Calculated properties

Task: estimate the r2SCAN+rVV10 result for monoclinic Zn2Sn2As3P in C2.
Answer: rms displacement along one axis at 0 K (Zn) 0.048 Å, rms displacement along one axis at 0 K (Sn) 0.038 Å, rms displacement along one axis at 0 K (As) 0.042 Å and rms displacement along one axis at 0 K (P) 0.049 Å

Task: estimate the r2SCAN result for Ca2ScAlS5 in Cmc21.
Answer: rms displacement along one axis at 0 K (Ca) 0.057 Å, rms displacement along one axis at 0 K (Sc) 0.047 Å, rms displacement along one axis at 0 K (Al) 0.052 Å and rms displacement along one axis at 0 K (S) 0.052 Å

Q: What does r2SCAN+rVV10 give for orthorhombic NbOF3 in Aem2?
A: The rms displacement along one axis at 0 K (Nb) is 0.035 Å, the rms displacement along one axis at 0 K (O) is 0.062 Å and the rms displacement along one axis at 0 K (F) is 0.067 Å.

Task: estimate the r2SCAN+U result for rhombohedral Mg2FeRuO6 in R3.
Answer: rms displacement along one axis at 0 K (Mg) 0.049 Å, rms displacement along one axis at 0 K (Fe) 0.038 Å, rms displacement along one axis at 0 K (Ru) 0.029 Å and rms displacement along one axis at 0 K (O) 0.052 Å

Q: What does r2SCAN give for monoclinic AgAsO2 in C2?
A: The rms displacement along one axis at 0 K (Ag) is 0.049 Å, the rms displacement along one axis at 0 K (As) is 0.041 Å and the rms displacement along one axis at 0 K (O) is 0.064 Å.

Q: What does r2SCAN give for TeO3 in P6322?
A: The rms displacement along one axis at 0 K (Te) is 0.026 Å and the rms displacement along one axis at 0 K (O) is 0.052 Å.

Q: What does r2SCAN+rVV10 give for orthorhombic Ag2CdSiTe2Se2 in Fmm2?
A: The rms displacement along one axis at 0 K (Ag) is 0.057 Å, the rms displacement along one axis at 0 K (Cd) is 0.051 Å, the rms displacement along one axis at 0 K (Si) is 0.051 Å, the rms displacement along one axis at 0 K (Te) is 0.044 Å and the rms displacement along one axis at 0 K (Se) is 0.048 Å.

Q: What does r2SCAN give for monoclinic Cu2HgSnSe2S2 in C2?
A: The rms displacement along one axis at 0 K (Cu) is 0.055 Å, the rms displacement along one axis at 0 K (Hg) is 0.044 Å, the rms displacement along one axis at 0 K (Sn) is 0.039 Å, the rms displacement along one axis at 0 K (Se) is 0.044 Å and the rms displacement along one axis at 0 K (S) is 0.052 Å.

Task: estimate the r2SCAN result for monoclinic SrTiGe2O7 in C2.
Answer: rms displacement along one axis at 0 K (Sr) 0.041 Å, rms displacement along one axis at 0 K (Ti) 0.039 Å, rms displacement along one axis at 0 K (Ge) 0.035 Å and rms displacement along one axis at 0 K (O) 0.058 Å

Task: estimate the r2SCAN result for Zn2NF in Pna21.
Answer: rms displacement along one axis at 0 K (Zn) 0.048 Å, rms displacement along one axis at 0 K (N) 0.054 Å and rms displacement along one axis at 0 K (F) 0.077 Å

Q: What does r2SCAN+rVV10 give for monoclinic Mg2MnTe3 in Cc?
A: The rms displacement along one axis at 0 K (Mg) is 0.064 Å, the rms displacement along one axis at 0 K (Mn) is 0.053 Å and the rms displacement along one axis at 0 K (Te) is 0.044 Å.

Q: What does r2SCAN+U give for monoclinic HfVSi2O7 in C2?
A: The rms displacement along one axis at 0 K (Hf) is 0.028 Å, the rms displacement along one axis at 0 K (V) is 0.041 Å, the rms displacement along one axis at 0 K (Si) is 0.039 Å and the rms displacement along one axis at 0 K (O) is 0.056 Å.

Task: estimate the r2SCAN result for ZnGa2Se2S2 in C2.
Answer: rms displacement along one axis at 0 K (Zn) 0.048 Å, rms displacement along one axis at 0 K (Ga) 0.043 Å, rms displacement along one axis at 0 K (Se) 0.042 Å and rms displacement along one axis at 0 K (S) 0.051 Å

Q: What does r2SCAN give for monoclinic SnV4O12 in C2?
A: The rms displacement along one axis at 0 K (Sn) is 0.036 Å, the rms displacement along one axis at 0 K (V) is 0.044 Å and the rms displacement along one axis at 0 K (O) is 0.068 Å.

Task: estimate the r2SCAN+rVV10 result for rhombohedral NaLiPb2Br6 in R3.
Answer: rms displacement along one axis at 0 K (Na) 0.074 Å, rms displacement along one axis at 0 K (Li) 0.114 Å, rms displacement along one axis at 0 K (Pb) 0.044 Å and rms displacement along one axis at 0 K (Br) 0.056 Å

Task: estimate the r2SCAN result for orthorhombic BaAg2MnS4 in I222.
Answer: rms displacement along one axis at 0 K (Ag) 0.053 Å, rms displacement along one axis at 0 K (Ba) 0.043 Å, rms displacement along one axis at 0 K (Mn) 0.053 Å and rms displacement along one axis at 0 K (S) 0.059 Å

Task: estimate the r2SCAN+U result for triclinic TiV3O8 in P1.
Answer: rms displacement along one axis at 0 K (Ti) 0.037 Å, rms displacement along one axis at 0 K (V) 0.037 Å and rms displacement along one axis at 0 K (O) 0.056 Å

Q: What does r2SCAN+rVV10 give for orthorhombic Cd4Te3S in Pmm2?
A: The rms displacement along one axis at 0 K (Cd) is 0.049 Å, the rms displacement along one axis at 0 K (Te) is 0.043 Å and the rms displacement along one axis at 0 K (S) is 0.055 Å.

Q: What does r2SCAN give for FeSi-type RuSi in P213?
A: The rms displacement along one axis at 0 K (Ru) is 0.030 Å and the rms displacement along one axis at 0 K (Si) is 0.045 Å.

Task: estimate the r2SCAN result for monoclinic CaAu2(SO4)4 in C2/m.
Answer: rms displacement along one axis at 0 K (Ca) 0.053 Å, rms displacement along one axis at 0 K (Au) 0.032 Å, rms displacement along one axis at 0 K (S) 0.044 Å and rms displacement along one axis at 0 K (O) 0.062 Å

Task: estimate the r2SCAN+U result for Ca2W3O8 in Cm.
Answer: rms displacement along one axis at 0 K (Ca) 0.046 Å, rms displacement along one axis at 0 K (W) 0.025 Å and rms displacement along one axis at 0 K (O) 0.052 Å

Task: estimate the r2SCAN result for orthorhombic BaAg2GeS4 in I222.
Answer: rms displacement along one axis at 0 K (Ag) 0.055 Å, rms displacement along one axis at 0 K (Ba) 0.043 Å, rms displacement along one axis at 0 K (Ge) 0.042 Å and rms displacement along one axis at 0 K (S) 0.055 Å

Task: estimate the r2SCAN+rVV10 result for rhombohedral HgCd4Te5 in R3m.
Answer: rms displacement along one axis at 0 K (Hg) 0.050 Å, rms displacement along one axis at 0 K (Cd) 0.050 Å and rms displacement along one axis at 0 K (Te) 0.044 Å

Task: estimate the r2SCAN+rVV10 result for Ga2Te3 in Cc.
Answer: rms displacement along one axis at 0 K (Ga) 0.046 Å and rms displacement along one axis at 0 K (Te) 0.042 Å